bare monoclinic-phase ZrO2 (-111) substrate, C atom (bonded to H and 3 F) of intact adsorbed CHF3, θ = 0.75 nm⁻² | r2SCAN on r2SCAN+rVV10 geometries | Bader atomic charge q(C) in the electronic ground state: 1.71 e
Ge(100)-p(2×2) (clean, buckled dimers), C atom (in C2H6Al; bonded to 3 H and Al; one of 2 alike) of the adsorbed product of the step AlMe3 → AlMe2* + Me*, θ = 0.78 nm⁻² | r2SCAN on r2SCAN+rVV10 geometries (remark: the product may have lower forms) | Bader atomic charge q(C) in the electronic ground state: -0.71 e | Q_Bader of C (final state, incl. core-hole charge): -1.38 e | increase in the adsorbate's Bader electron population with the core hole (an overestimate of the charge transfer): 0.20
bare GaN(10-10), C atom (bonded to 3 H and C; one of 2 alike) of intact adsorbed AlMe2(OiPr), coverage 1.01 per nm² | r2SCAN on r2SCAN+rVV10 geometries (remark: at best metastable, as a reacted form is lower) | Bader atomic charge q(C) in the electronic ground state: -0.02 e | Q_Bader of C (final state, incl. core-hole charge): -1.12 e | increase in the adsorbate's Bader electron population with the core hole (an overestimate of the charge transfer): 0.11
bare TiN(100) surface, C atom (bonded to 3 H and Al; one of 2 alike) of intact adsorbed AlHMe2, θ = 0.86 nm⁻² | r2SCAN on r2SCAN+rVV10 geometries (remark: the hole is probably overscreened in this small cell) | Q_Bader of C (final state, incl. core-hole charge): -1.40 e | increase in the adsorbate's Bader electron population with the core hole (an overestimate of the charge transfer): 0.41
bare Si(111) reconstructed 2×2 with adatoms and rest atoms, C atom (in CH3In; bonded to 3 H and In) of reacted InMe3 (split into CH3In (on Si) and 2 × CH3 (on Si)), θ = 0.65 nm⁻² | r2SCAN on r2SCAN+rVV10 geometries (remark: the real surface's full reconstruction is left out; other products may be lower) | Bader atomic charge q(C) in the electronic ground state: -0.38 e | Q_Bader of C (final state, incl. core-hole charge): -1.19 e | increase in the adsorbate's Bader electron population with the core hole (an overestimate of the charge transfer): 0.48
hydroxyl-terminated α-Al2O3(0001) at a bridging OH coverage of 15.3 nm⁻², C atom (in C4H10AlO4; bonded to 3 H and O) of the adsorbed product of the step O-AlMe(OiPr)* + O3 → O-Al(OiPr)(OOOMe)* (earlier: AlMe2(OiPr) monomer binds at O-H and loses Me as CH4), θ = 0.73 nm⁻² | r2SCAN on r2SCAN+rVV10 geometries (remark: the product may have lower forms) | Bader atomic charge q(C) in the electronic ground state: 0.51 e | Q_Bader of C (final state, incl. core-hole charge): -0.59 e | increase in the adsorbate's Bader electron population with the core hole (an overestimate of the charge transfer): 0.07
amorphous InGaZnO4 bearing 6.9 OH groups per square nanometer, C atom (in C6H16N2Zr; bonded to 3 H and C; one of 2 alike) of the adsorbed product of the step O-H* + O-Zr(NEtMe)3* → (O)2Zr(NEtMe)2* + HNEtMe (earlier: Zr(NEtMe)4 binds at O-H and loses NEtMe as HNEtMe), θ = 0.86 nm⁻² | r2SCAN on r2SCAN+rVV10 geometries (remark: one small patch, and a learned potential made the glass; the surface is metastable, as it has a lower form; the product may have lower forms) | Bader atomic charge q(C) in the electronic ground state: 0.01 e | Q_Bader of C (final state, incl. core-hole charge): -1.08 e | increase in the adsorbate's Bader electron population with the core hole (an overestimate of the charge transfer): 0.10 | max–min spread in initial-state C 1s chemical shifts among like atoms: 0.25 eV
bare Cu(111), C atom (bonded to H and 2 C; one of 2 alike) of intact adsorbed ScCp3, coverage 1.14 per nm² | r2SCAN on r2SCAN+rVV10 geometries (remark: partly dissociated, with a bond stretched by over 18%) | Bader atomic charge q(C) in the electronic ground state: -0.14 e | Q_Bader of C (final state, incl. core-hole charge): -1.24 e | increase in the adsorbate's Bader electron population with the core hole (an overestimate of the charge transfer): 0.69 | max–min spread in initial-state C 1s chemical shifts among like atoms: 0.18 eV